DFT results

ordered Sn0.5Si0.5O2 (P2_1/c), biaxial ε_∥ = -1.2%, (001) plane by DFT-r2SCAN => reciprocal of the direction-averaged inverse hole effective mass 1.423 m_e, elastic strain energy 4.382 meV/atom, average of the two in-plane principal stresses (tension taken as positive) -5.610 GPa
Cd3S2Se (Cm), -0.75% biaxial strain in the (100) plane by DFT-PBEsol => reciprocal of the direction-averaged inverse hole effective mass 0.259 m_e, elastic strain energy 0.757 meV/atom, average of the two in-plane principal stresses (tension taken as positive) -0.505 GPa
ordered ZrS1.5Se0.5 (P3m1) by DFT (LDA) => reciprocal of the direction-averaged inverse hole effective mass 0.290 m_e
ScGe2SbTe5 (P3m1) by DFT (LDA) => reciprocal of the direction-averaged inverse hole effective mass 0.107 m_e
Sr2AlNbO6 (P4/mmm) by DFT-r2SCAN (remark: doubtful) => reciprocal of the direction-averaged inverse hole effective mass 1.371 m_e
ordered Sn0.5Ge0.5S0.25Se0.75 (Pm) by DFT (LDA) => reciprocal of the direction-averaged inverse hole effective mass 0.231 m_e
ordered Mg0.2Cd0.4Zn0.4S (R3m) by PBE+D3(BJ) => reciprocal of the direction-averaged inverse hole effective mass 0.496 m_e
GaBNP (P-6m2), +1% biaxial (0001) strain at constant perpendicular cell length by r2SCAN+rVV10 => reciprocal of the direction-averaged inverse hole effective mass 0.279 m_e
ordered AgTa0.5Nb0.5O3 (R3) by DFT (LDA) => reciprocal of the direction-averaged inverse hole effective mass 1.656 m_e
CdHgZnS3 (P3m1) by DFT-PBEsol => reciprocal of the direction-averaged inverse hole effective mass 0.186 m_e, G_VRH 19.86 GPa, Hill Young's modulus E_H 54.04 GPa, elastic modulus C11 93.03 GPa, elastic modulus C12 49.03 GPa
InB3N4 (Imm2), under 3 GPa by mBJ (remark: doubtful) => reciprocal of the direction-averaged inverse hole effective mass 0.749 m_e
ZnSiO3 (R32), uniaxially strained by -2% along [0001] by DFT-PBEsol (remark: doubtful) => reciprocal of the direction-averaged inverse hole effective mass 1.287 m_e
Ca4SnPbO8 (P2/m), biaxial ε_∥ = -2%, (100) plane by DFT-r2SCAN (remark: doubtful) => reciprocal of the direction-averaged inverse hole effective mass 1.925 m_e
ordered ZnS0.75Se0.25 (R3m) by DFT-PBE => reciprocal of the direction-averaged inverse hole effective mass 0.362 m_e
ordered Sc0.25In0.75N (Cm), +2.4% biaxial (001) strain at constant perpendicular cell length by DFT-PBEsol (remark: doubtful) => reciprocal of the direction-averaged inverse hole effective mass 0.306 m_e, elastic strain energy 15.46 meV/atom
Ga3PAs2 (Pmm2), +2% biaxial strain in the (100) plane by DFT-PBEsol => reciprocal of the direction-averaged inverse hole effective mass 0.089 m_e, elastic strain energy 7.765 meV/atom, average of the two in-plane principal stresses (tension taken as positive) 3.012 GPa